First-principles data

MACE-MPA-0 (machine-learned potential) gives beta-BaO8P2Zr an average volume per atom of 15.9 Å^3/atom.